{"formula": "tetragonal Zr2MnGa", "sg": "P4/mmm", "xc": "r²SCAN", "mean spins with what they induce (Mn) [μB]": 2.72}
{"formula": "cubic TbNi4Au", "sg": "F-43m", "xc": "r²SCAN", "mean spins with what they induce (Ni) [μB]": 0.35}
{"formula": "AgV2F12", "sg": "P-1", "xc": "r2SCAN+rVV10", "mean spins with what they induce (Ag) [μB]": 1}
{"formula": "WCo2Ni", "sg": "I4/mmm", "xc": "r²SCAN", "remark": "With all its spins parallel, the crystal lies 18 meV per spin above this order in r2SCAN, which is far less than in the model. So its spins don't follow the model, and none of these values can be relied on", "mean spins with what they induce (Co) [μB]": 0.96}
{"formula": "cubic Sc3Al", "sg": "Pm-3m", "xc": "r²SCAN", "mean spins with what they induce (Sc) [μB]": 0.59}
{"formula": "monoclinic Mg3CrI8", "sg": "C2/m", "xc": "r2SCAN+U+rVV10", "mean spins with what they induce (Cr) [μB]": 4}
{"formula": "Zn4MnTe5", "sg": "Cm", "xc": "r²SCAN", "mean spins with what they induce (Mn) [μB]": 4.93}
{"formula": "cubic TaMn4Ir", "sg": "F-43m", "xc": "r²SCAN", "mean spins with what they induce (Mn) [μB]": 2.85}
{"formula": "cubic NbVF6", "sg": "Fm-3m", "xc": "r2SCAN+U", "mean spins with what they induce (Nb) [μB]": 1, "mean spins with what they induce (V) [μB]": 3}
{"formula": "8H hexagonal perovskite Ba2CrTaO6", "xc": "r²SCAN", "mean spins with what they induce (Cr) [μB]": 2.9}
{"formula": "tetragonal EuScGe", "sg": "I4/mmm", "xc": "r2SCAN+U", "mean spins with what they induce (Eu) [μB]": 7.1}
{"formula": "In2CrVO6", "sg": "R3", "xc": "r2SCAN+U", "mean spins with what they induce (Cr) [μB]": 3, "mean spins with what they induce (V) [μB]": 2}
{"formula": "2H-TaS2", "sg": "P6_3/mmc", "xc": "r²SCAN", "mean spins with what they induce (Ta) [μB]": 1.09}
{"formula": "tetragonal La2Ni3RuAs4", "sg": "P-4m2", "xc": "r²SCAN", "mean spins with what they induce (Ru) [μB]": 0.33}
{"formula": "rhombohedral TaVC2", "sg": "R-3m", "xc": "r²SCAN", "remark": "With all its spins parallel, the crystal lies 11 meV per spin above this order in r2SCAN, which is far less than in the model. So its spins don't follow the model, and none of these values can be relied on", "mean spins with what they induce (V) [μB]": 0.57}
{"formula": "monoclinic Ni(NO3)2·2H2O", "sg": "P2_1/c", "xc": "r2SCAN+U+rVV10", "mean spins with what they induce (Ni) [μB]": 2}